Calculated properties

At the r²SCAN+rVV10 level, NaAg2AcCl6 (R3) shows a zz component of the Na electric-field-gradient tensor in its principal axis system of 0.078 ×10²¹ V/m², a Na quadrupolar asymmetry parameter ηQ of 0.00, an absolute value of the nuclear quadrupole coupling constant of sodium of 0.196 MHz, a highest Na NQR frequency of 0.098 MHz, a zz component of the Ac electric-field-gradient tensor in its principal axis system of 6.80 ×10²¹ V/m² and an Ac quadrupolar asymmetry parameter ηQ of 0.00.
According to r2SCAN, hexagonal Hf2Nb3Ru (P63/mmc, hexagonal) has a single-crystal elastic constant C11 of 252 GPa, a single-crystal elastic constant C12 of 116 GPa, a single-crystal elastic constant C13 of 135 GPa, a single-crystal elastic constant C33 of 287 GPa and a single-crystal elastic constant C44 of 62.1 GPa.
At the r²SCAN+rVV10 shifted to the HSE06 gap level, monoclinic K2BaThSe4 (P2/m, monoclinic) shows a RI (long-wavelength limit) of 2.21, a high-frequency dielectric constant of 4.87, an index of refraction at 589 nm of 2.35, a birefringence Δn at long wavelengths of 0.134, a birefringence (λ = 589 nm) of 0.175 and a lowest photon energy with direct absorption coefficient α_dir ≥ 1 μm⁻¹ of 3.40 eV.
According to r²SCAN + spin-orbit coupling, trigonal Ba3TiSn2O9 (P-3m1, trigonal) has a SOC-induced valence-band spin splitting of 0.00 meV, a valence-band linear Rashba/Dresselhaus spin-splitting coefficient of 0.00 eV Å, a conduction-band spin splitting of 0.00 meV and a SOC-induced spin-splitting parameter α (conduction band) of 0.00 eV Å.
At the r²SCAN+rVV10 shifted to the HSE06 gap level, monoclinic C14H8O4 (P21/c, monoclinic) shows a RI (long-wavelength limit) of 2.01, a high-frequency dielectric constant of 4.02, an index of refraction at 589 nm of 2.23, a birefringence Δn at long wavelengths of 0.412, a birefringence (λ = 589 nm) of 0.663 and a lowest photon energy with direct absorption coefficient α_dir ≥ 1 μm⁻¹ of 2.50 eV.
According to r2SCAN, hexagonal BaZnGe (P63/mmc, hexagonal) has a compression modulus of 46 GPa.
According to r²SCAN+U, CaMnGe2O7 (C2) has a mean local plus induced spin moment per Mn atom of 3 μ_B.
At the r2SCAN level, Mg2RhSi2 (P4/mbm) shows a formation energy of -0.47 eV/atom.
At the r²SCAN + spin-orbit coupling level, monoclinic LaAs3S6 (P21/m, monoclinic) shows a SOC-induced valence-band spin splitting of 0.00 meV, a valence-band linear Rashba/Dresselhaus spin-splitting coefficient of 0.00 eV Å, a conduction-band spin splitting of 0.00 meV and a SOC-induced spin-splitting parameter α (conduction band) of 0.00 eV Å.
At the r2SCAN level, hexagonal Cu6AgSn (P-6m2, hexagonal) shows a free-carrier plasma energy without interband screening of 6.48 eV, a minimum unscreened plasma energy over polarizations of 5.80 eV, a first (lowest) plasmon energy of 11.69 eV, a plasmonic FOM (−Re ε/Im ε) at 633 nm of 1.8, an absorptance averaged over the solar spectrum in the opaque limit of 24 % and a T_lum (film thickness 10 nm) of 35 %.
At the r²SCAN+rVV10 level, cubic Cs2SrGeBr6 (Fm-3m, cubic) shows an average atomic basin volume of cesium from Bader analysis of 42.7 Å^3, an average atomic basin volume of strontium from Bader analysis of 18.4 Å^3, an average atomic basin volume of germanium from Bader analysis of 16.7 Å^3 and an average atomic basin volume of bromine from Bader analysis of 41.9 Å^3.
At the r2SCAN level, triclinic W3TeO12 (P1, triclinic) shows a hole effective mass at 13° from [110] of 2.1 m_e, a hole effective mass at 15° from [1−10] of 2.5 m_e and a m* of holes at 2° from the normal to (001) of 33 m_e.